DFT results

## PtPS in C2/c
r2SCAN+rVV10 results
volume: 18.4 Å³ per atom